Computed values

Li4Cr3Ti3V2O16 (space group P1, triclinic) | hybrid DFT (HSE06) | theoretical bandgap energy 1.63 eV